Calculated properties

crystal, case, functional, remark, result
reaction Ru(dmbd)(CO)3* → Ru(CO)3* + dmbd* on Ru(0001) precovered with 7.5 O per nm², "1.59 nm² cell, dmbd: 2,3-dimethylbutadiene", r2SCAN+rVV10//rev-vdW-DF2, "the same calculation in rev-vdW-DF2 missed its lab check on clean surfaces' barriers; a lower path may have been missed; only an estimate, as no saddle converged", "apparent activation barrier, referenced to the gas-phase reactant -1.08 eV"
HF decomposition (HF* → F* + H*) over C-modified Mo(110) with 11.6 C adatoms per nm², cell cross-section 1.12 nm^2, RPBE//rev-vdW-DF2, the layer has a lower arrangement that the search missed; the surface itself rearranges; counts from the reactant's rearranged layer; the search may have missed a lower arrangement of the layer; may include a further rebuilding of the surface; any barrier to entering the layer is left out, "apparent activation barrier, referenced to the gas-phase reactant 0.26 eV"
bond-breaking step HCN* → CH* + nitrogen adatom on rhodium (111) with a preadsorbed CN density of 2.0 nm⁻², cell cross-section 1.01 nm^2, RPBE//rev-vdW-DF2, any barrier to entering the layer is left out, "apparent activation barrier, referenced to the gas-phase reactant 0.16 eV"
"H transfer from adsorbed N2H4 to the surface, leaving adsorbed NH2NH, on Ir(111) already bearing 1.9 MeCp ligands per square nanometer", cell cross-section 1.61 nm^2, rev-vdW-DF2, this method missed its lab check on clean surfaces' barriers; any barrier to entering the layer is left out, "apparent activation barrier, referenced to the gas-phase reactant -0.51 eV"
reaction Ti(N(CH3)2)3(Cp)* → Ti(N(CH3)2)2(Cp)* + N(CH3)2* on Si-terminated C54-TiSi2(111), -, RPBE//rev-vdW-DF2, -, "apparent activation barrier, referenced to the gas-phase reactant 1.12 eV"
"AlCl3* dissociation to AlCl2* + Cl* over Cu-precovered (21.9 nm⁻²), Al-terminated θ-CuAl2(001)", cell cross-section 1.46 nm^2, rev-vdW-DF2, "this method missed its lab check on clean surfaces' barriers; the layer has a lower arrangement that the search missed; the barrier may be too high, as the path starts above the reactants' lowest state; the saddle has no imaginary mode on a rigid slab; the surface itself rearranges; counts from the reactant's rearranged layer; the top may be too high, as its layer is in a higher form than the reactant's; the layer is metastable; the saddle is mainly another motion than the bond's breaking", "apparent activation barrier, referenced to the gas-phase reactant -1.78 eV; ΔE_a,app (covered − clean), with gas-phase reference states -0.23 eV"
dissociation of adsorbed SiBr3I into SiBr2I* and Br* on Si-terminated t-MoSi2(112) (tetragonal), -, rev-vdW-DF2, this method missed its lab check, "apparent activation barrier, referenced to the gas-phase reactant -0.91 eV"